Calculated properties

We ran LAK on r2SCAN geometries on an In atom (bonded to 6 O at 2.09 to 2.40 Å) in In-Ga-Zn oxide (amorphous, 2:2:1 metal atomic ratio) (defect-free, quenched sample 4) (remark: such values missed their lab check, which had only other elements; a learned potential made the glass) and found that its C_Q (e²qQ/h) of ¹¹⁵In is 346 MHz.
When a single Rh adatom at a close-packed step of Cu(100) is calculated with r2SCAN+rVV10 (remark: this method missed its lab check on metal adatoms; one such structure, met by chance), the E_ads relative to the isolated atom, incorporated or surface-restructured configuration is -4.984 eV.
We ran r2SCAN+rVV10 on zinc blende GaN with Mg on 33.3% of the cation sites and Nb on 16.7% of the cation sites (stress-free, one quasi-random Ga24Mg16Nb8N48 cell) (remark: not checked against measurements) and found that its unit-cell edge length a is 4.618 Å.
When diffusion of the Si vacancy along the coincidence interface of Si-terminated NiSi2(111) with Ti-terminated TiN(111) (matched at 7:12 surface cells, rotated by 10.9°, TiN strained by -2.8% and -2.8%) is calculated with PBEsol (remark: the same calculation in r2SCAN missed its lab check; an idealized interface), the migration energy along [1̄01] is 1.36 eV, the migration energy along [12̄1] is 1.36 eV, the lowest-direction migration energy relative to bulk is 0.11 eV and the migration barrier in the easiest direction minus the bulk's, plus the segregation energy is 0.15 eV.
When a free-standing (001) film of 6 cation layers cut from brookite (Pbca) TiO2 (indexed on a 9.2 × 5.4 × 5.1 Å cell, with 2 × (O replaced by 2 F) on each face per 50 Å² cell) is calculated with r2SCAN+rVV10 (remark: not checked against measurements), the mean M–(μ_3-O) bond distance on the face with the higher vacuum energy level is 1.97 Å and the average Bader charge of O bonded to 3 cations at the surface with the higher vacuum level is -1.16 e.
When the reaction cyclo[C(CH)CCHCHCH]* → cyclo[CCCHCHCH]* + CH* on Al/Sc-terminated Al3Sc(111) is calculated with r2SCAN+rVV10//rev-vdW-DF2 (remark: not checked against measurements), the reaction energy E_rxn, non-interacting separate adsorbates is 0.04 eV.
We ran PBE0-D4//rev-vdW-DF2 on solid Al2(C7H13N2)2(Me)4 (C7H13N2 has SMILES CC(C)[N-]C1=NCCC1) (molecular crystal, space group P21/c, 2 formula units per primitive cell) (remark: the same calculation in rev-vdW-DF2 missed its lab check on differences between like compounds; melting and decomposition are ignored; this method overstates metal-organics' vapor pressures, on average over tenfold) and found that its base-10 logarithm of the vapor pressure in Pa at 25 °C is -0.8, its base-10 logarithm of the vapor pressure in Pa at 50 °C is 0.7, its base-10 logarithm of the vapor pressure in Pa at 100 °C is 3.1, its base-10 logarithm of the vapor pressure in Pa at 150 °C is 4.9 and its equilibrium sublimation temperature at p = 1 Torr is 351 K.
When the reaction Al(C2H5)2(dmap)* → Al(C2H5)2* + dmap* on Al-terminated θ-CuAl2(001) (dmap: 1-dimethylamino-2-propoxide) is calculated with rev-vdW-DF2 (remark: this method missed its lab check; the barrier may be too low, as DFT didn't follow the whole path; the barrier may be far too high, as the path may not begin at the reactant's lowest pose; an earlier saddle may be higher), the forward barrier E_a,fwd, referenced to the adsorbed reactant is 1.36 eV and the transition-state energy referenced to the vapor-phase reactant is -0.44 eV.
We ran DD-r2SCAN on C on N's site in wurtzite AlN (space group P63mc) (net spin 0 μB at charge +3 and 1 μB at charge +2) (remark: one charge is never the lowest (negative U); a lower electronic state was found; the spin is unsure; such values missed their lab check) and found that its E_em for electron capture at q = +3 (vertical, if radiative) is 4.29 eV and its vertical photoionisation energy for hole release from charge state +3 is 2.36 eV.
We ran LAK + defect scattering theory on a substitutional Ti impurity at the Al site in Ni₂Al₃ (space group P3̄m1, No. 164) (the 1a Al site) (remark: not checked against measurements) and found that its direction-averaged residual resistivity per atomic percent in the dilute limit is 16.1 μΩ cm per at.%.
When LuPdIn (space group P6̄2m, No. 189) is calculated with r2SCAN + spin-orbit coupling + Boltzmann transport (remark: the same calculation in r2SCAN missed its lab check), the ρ_a(295 K), phonon-limited is 57.2 micro-ohm cm, the phonon-limited electrical resistivity along c at 295 K is 26.4 micro-ohm cm and the direction-averaged phonon-limited resistivity at 295 K is 41.2 micro-ohm cm.
We ran PBEsol on bcc Mo (remark: not checked against measurements) and found that its ballistic conductance per unit area across the (001) plane is 1.31 ×10¹⁵ S/m², its ballistic conductance per unit area across the (110) plane is 1.23 ×10¹⁵ S/m², its ballistic conductance per unit area across the (111) plane is 1.29 ×10¹⁵ S/m² and its ballistic conductance per area, mean over all planes is 1.28 ×10¹⁵ S/m².